At the rev-vdW-DF2 level, WSSe in P3m1 (P3m1 order with 33% unlike pairs) shows an E − E(P3m1 order, 13% unlike pairs) of -0.128 meV per atom.